Calculated properties

r²SCAN on r²SCAN+rVV10 geometries predicts that a free-standing (001) film of 5 cation layers cut from monoclinic (P21/c) Hf0.5Zr0.5O2 (Hf and Zr in alternate planes, bare) (remark: not checked against measurements) has a surface energy (mean of both faces) of 1.66 J/m², an energy relative to the bulk monoclinic (P21/c) phase of 552.4 meV per cation, an energy of the crystal that it was cut from relative to the bulk monoclinic (P21/c) phase of 0.3 meV per cation and a magnitude of the difference between its faces' vacuum levels of 0.06 eV.
r²SCAN+rVV10 gives an m-HfO₂ (010) slab in vacuum (P21/c, 6 cation layers) (HF coverage of 2 per 26 Å² on each side) (remark: not checked against measurements) a surface energy (mean of both faces, relative to the crystal and free HF at 0 K) of -0.88 J/m², an energy relative to the bulk monoclinic (P21/c) phase and free HF at 0 K of -240.7 meV per cation and an energy change from the bare film (per HF taken up, negative if favorable) of -2.199 eV.
r²SCAN+rVV10 gives a T-phase (P42/nmc) ZrO₂ (101) film with 5 layers of metal ions and vacuum on both sides (top and bottom surfaces each with 3 NH₃ added per 45 Å², Miller indices of the 3.6 × 3.6 × 5.2 Å cell) (remark: not checked against measurements; it may have no barrier to the lower form; only metastable) a surface energy (mean of both faces, relative to the crystal and free NH3 at 0 K) of 0.45 J/m², an energy relative to the bulk monoclinic (P21/c) phase and free NH3 at 0 K of 189.6 meV per cation, an energy change from the bare film (per NH3 taken up, negative if favorable) of -0.953 eV and an energy above the lowest structure found for this film of 3 meV per cation.